Computed values

According to DFT (r2SCAN), the ordered Mg$_{0.4}$Hg$_{0.2}$Zn$_{0.4}$Te (100) surface (#44) (slab thickness = 6.7 Å) has an ionization potential of 5.54 eV.

At the hybrid DFT (HSE06) level, the CsTeSe$_{3}$ (001) surface (#14) (slab thickness = 19.6 Å) shows an ionization potential of 4.19 eV.